Simulation summary

The (10-10) surface of wurtzite indium phosphide (P6$_{3}$mc) (14.5 Å film) was studied in GGA-PBEsol (remark: doubtful: it includes the strain energy of another functional's geometry), where its surface formation energy equals 0.59 J/m^2. In experiments on InP (F-43m), the surface energy is 0.86 J/m² ((110) face, fracture surface energy). Within RPBE, Ta substituting for Sn (TaSn) (site 2 of 3) in trigonal ordered Sn$_{0.5}$Si$_{0.5}$C (P3m1) (1 in 9) (remark: doubtful) is found to have a total magnetic moment per cell of 0.250 Bohr magnetons and a largest local magnetic moment (spin contribution) of 0.121 Bohr magnetons. Within PET-OMAD-S (machine-learned potential), a neutral Te monovacancy (VTe) in orthorhombic Pb$_{3}$Se$_{2}$Te (Immm) (30-atom cell, from the pure elements) is found to have a defect formation energy of 1.79 eV. Within rSCAN, the (100) surface of Pb5SSe4 (Immm) (8.7 Å film) (remark: doubtful: it includes the strain energy of another functional's geometry) is found to have a surface formation energy of 0.29 J/m^2. orthorhombic Cs$_{3}$V$_{2}$CrF$_{12}$ (Amm2) was studied in DFT-LDA, where its net magnetization equals 0.39 μB/atom. Within GGA-PBEsol, neutral antisite Ga on the Al sublattice (GaAl) (site 3 of 3) in trigonal ordered Ga$_{0.5}$Al$_{0.5}$Sb (P3m1) (36-atom cell) is found to have a calculated largest spacing between adjacent energy levels near the Fermi level of 0.262 eV and a calculated occupied-unoccupied gap of 0.262 eV. A two-dimensional crystal of rhombohedral Sb$_{2}$STe$_{2}$ (R3m) (1 layer) was studied in DFT-LDA (remark: doubtful: it includes the strain energy of another functional's geometry), where its ΔH$_{f}$ equals -0.09 eV per atom. Within DFT-LDA, the (111) surface of gold (12.0 Å film) is found to have a DOS near E$_{F}$ (about ±0.2 eV) of 0.314 states/eV per atom.